DFT results

SOGGA predicts that Al3Ag3Co2 (P4/mmm, #123) has a DOS near E_F (about ±0.2 eV) of 0.490 states/eV per atom, a spin polarisation in the vicinity of the Fermi level of 4.52 % and a largest on-site spin moment of 0.514 μ_B.

r2SCAN+rVV10 gives PtTa (Pm-3m, #221) a DOS near E_F (about ±0.2 eV) of 1.303 states/eV per atom and an avg. Fermi velocity v_F of 4.603 10⁵ m/s.

HSE12s predicts that quaternary Heusler CoFeCrGe (-0.8% biaxial strain parallel to (001)) has a DOS near E_F (about ±0.2 eV) of 0.431 states/eV per atom, a spin polarisation in the vicinity of the Fermi level of -34.42 % and a largest on-site spin moment of 2.844 μ_B.

PBEsol gives BiTiBa2Se6 (R-3, #148) (with the lattice vectors of Sr2TiBiSe6) (remark: doubtful: the average over energy may be far from the value at the Fermi level itself, and can even change the other way) a DOS near E_F (about ±0.2 eV) of 0.541 states/eV per atom.

r2SCAN predicts that Sc3GeN (Pm-3m, #221) (external pressure of 6 GPa) has a DOS near E_F (about ±0.2 eV) of 0.526 states/eV per atom.

PBEsol gives Ga6AuCa (P4/mmm, #123) (external pressure of 15 GPa) a DOS near E_F (about ±0.2 eV) of 0.191 states/eV per atom.

r2SCAN+SOC predicts that HfWAg (P4/nmm) (on the lattice of HfTaAg) has a DOS near E_F (about ±0.2 eV) of 0.458 states/eV per atom.

PBEsol gives Ni5Mo3 (Pmm2, #25) a DOS near E_F (about ±0.2 eV) of 1.144 states/eV per atom.

LDA gives Ge3S2Te4 (P3m1, #156) (+0.5% biaxial strain parallel to (0001)) a DOS near E_F (about ±0.2 eV) of 0.666 states/eV per atom.

PBEsol gives Ni7Mn (P-6m2, #187) a DOS near E_F (about ±0.2 eV) of 1.446 states/eV per atom, a spin polarisation in the vicinity of the Fermi level of -63.17 % and a largest on-site spin moment of 3.080 μ_B.

r2SCAN gives Pb2ZnY (P4/nmm, #129) a DOS near E_F (about ±0.2 eV) of 0.408 states/eV per atom.

LDA predicts that PtVS3Se (Pm, #6) has a DOS near E_F (about ±0.2 eV) of 0.397 states/eV per atom, a spin polarisation in the vicinity of the Fermi level of 48.08 % and a largest on-site spin moment of 0.903 μ_B.

HSE06 predicts that IrCuMo4WTa (Pmm2, #25) has a DOS near E_F (about ±0.2 eV) of 0.708 states/eV per atom.

r2SCAN predicts that SnCuZr6 (Pm-3, #200) ([111] axis strained by +2%, remaining dimensions unchanged) has a DOS near E_F (about ±0.2 eV) of 0.711 states/eV per atom, an E_strained − E_unstrained of 4.175 meV per atom and a longitudinal stress in uniaxial tension (+) or compression (−) of 3.168 GPa.

HSE06 gives Hf4B2GeZn (P-6m2, #187) a DOS near E_F (about ±0.2 eV) of 0.409 states/eV per atom.

r2SCAN+rVV10 predicts that infinite-layer CuSrO2 (P4/mmm, #123) (external pressure of 8 GPa) has a DOS near E_F (about ±0.2 eV) of 0.168 states/eV per atom and an avg. Fermi velocity v_F of 7.029 10⁵ m/s.